Computed values

PbSe2 (lead diselenide) in I4/mcm, Er-on-Pb substitution, 1 in 8
functional: PBEsol
remark: doubtful
total spin moment per cell: 2.574 Bohr magnetons
largest single-site spin moment (m_max): 2.473 Bohr magnetons

Hf3Zr2Se6Te4 in P3m1
functional: LDA
near-Fermi-level density of states (DOS, window half-width ≈ 0.4 eV): 0.259 states/eV per atom

YRh2Ga2 in P4/nmm, (100) surface, 8.4 Å film
functional: PBEsol
work function φ: 4.05 eV

MoRh2Al in P4/mmm, (110) surface, 9.9 Å film
functional: r2SCAN+D3(BJ)+SOC
near-Fermi-level density of states (DOS, window half-width ≈ 0.2 eV): 0.714 states/eV per atom

V2WSi2 in P4/mbm, (100)-oriented surface, 16.1 Å film
functional: r2SCAN
calculated band gap: 0.00 eV

ZrVSe4 in P2/m
functional: TM
net spin moment: 0.19 μB/atom

TiSi2C3 in Imm2, (100)-oriented surface, 9.4 Å film
functional: r2SCAN
electron affinity χ: 3.73 eV

Ru2CoAl3 in P4/mmm, (101) surface, 5.6 Å film
functional: r2SCAN
remark: doubtful
near-Fermi-level density of states (DOS, window half-width ≈ 0.2 eV): 0.970 states/eV per atom

CsAgO in I4/mmm, Ni-on-Ag substitution, 1 in 12
functional: LDA
calculated HOMO-LUMO gap: 0.145 eV

FeAsP in P2/m
functional: r2SCAN
cell parameter a: 5.089 Å
b lattice parameter: 2.801 Å
cell length c: 5.804 Å
volumetric mass density: 6.495 g/cm3
nearest-neighbor distance averaged over all atoms: 2.297 Å
P–neighbour distance averaged over the 4 closest atoms: 2.306 Å

RbKAgP in Amm2, neutral vacancy on the Ag sublattice, 32-atom cell
functional: r2SCAN
maximum atomic displacement in the host lattice: 0.132 Å

L10 NiCu in P4/mmm, Pd-on-Ni substitution, 1 in 16
functional: PBEsol
substitution energy: -0.12 eV

AgFeO2 in C2/c
functional: HSE06
remark: doubtful: the run may have ended in a false, metastable or unconverged electronic or spin state
largest single-site spin moment (m_max): 0.954 Bohr magnetons

Y2RuAgC in P4/mmm, Ta substituting for Y, 1 in 12
functional: r2SCAN+SOC
remark: doubtful: it includes the strain energy of another functional's geometry
substitution energy: 1.78 eV

HfCrP in Pnma, (001)-oriented surface, 11.2 Å film
functional: PBEsol
γ_surf: 2.44 J m⁻²

LuCuAs2 in P4/nmm
functional: mBEEF
near-Fermi-level density of states (DOS, window half-width ≈ 0.2 eV): 0.196 states/eV per atom

LaIr2Al2, (100) thin film, about 8 Å thick (on the ordered crystal's own axes), with Ga for the outermost Al
functional: LDA
near-Fermi-level density of states (DOS, window half-width ≈ 0.2 eV): 0.552 states/eV per atom

V2Mn3Al in P4/mmm, (110)-oriented surface, 8.1 Å film
functional: r2SCAN
remark: doubtful
near-Fermi-level density of states (DOS, window half-width ≈ 0.2 eV): 0.565 states/eV per atom
degree of spin polarisation around E_F: -0.54 %
largest single-site spin moment (m_max): 3.614 Bohr magnetons

CsInF3 in R-3
functional: r2SCAN
bulk modulus B_0: 38 GPa

CaY2Au2CuIn3 in Cm, Pd-on-Au substitution, 1 in 6
functional: r2SCAN
substitution energy: 0.03 eV

V7PbAl4C4 in Cm, close pair
functional: PBEsol
remark: doubtful
energy change ΔE on forming the pair from isolated defects: -2.316 eV

Ca2MnO4 (dicalcium manganate) in Pbam, (010)-oriented surface, 13.9 Å film
functional: HSE06
γ_surf: 1.67 J m⁻²

L12 Fe3Ni in Pm-3m, (111)-oriented surface, 6.0 Å film
functional: PBEsol
γ_surf: 2.56 J m⁻²

KEuPdO3 in C2/m, (100)-oriented surface, 6.3 Å film
functional: PBEsol
work function φ: 3.02 eV

La3TiAl2O9 in Cmmm, neutral O vacancy (site 2 of 4), 30-atom cell
functional: r2SCAN
total spin moment per cell: 2 Bohr magnetons
largest single-site spin moment (m_max): 0.618 Bohr magnetons

TiS (titanium monosulfide) in P63/mmc, Cr-on-Ti substitution, 1 in 18
functional: r2SCAN
degree of spin polarisation around E_F: 1.03 %
total spin moment per cell: 1.008 Bohr magnetons
largest single-site spin moment (m_max): 3.465 Bohr magnetons

Ba2Ag5BiS6 in C2/m, Se-on-S substitution (next to 1 Ag, 3 Ba and 2 Bi), 1 in 18
functional: DSH
calculated widest gap in the density of states around E_F: 2.542 eV
calculated HOMO-LUMO gap: 2.542 eV

In2Ga4AsSb5 in P3m1, Sn-on-Sb substitution (site 3 of 5), 1 in 15
functional: BEEF-vdW
remark: doubtful: it includes the strain energy of another functional's geometry
substitution energy: 0.77 eV

AuAl in Pnma, (100)-oriented surface, 12.4 Å film
functional: rVV10
work function φ: 4.57 eV

MnAl5 in P6322, (10-10)-oriented surface, 12.4 Å film
functional: LDA
remark: doubtful
work function φ: 4.27 eV

La3GdCd12 in P-6m2
functional: HISS
net spin moment: 0.47 μB/atom

PdTl2F5 in P4/mmm, neutral F self-interstitial, 32-atom cell
functional: SCAN+rVV10
remark: doubtful: the k-mesh, or the interpolation on it, may be too coarse
near-Fermi-level density of states (DOS, window half-width ≈ 0.4 eV): 0.075 states/eV per atom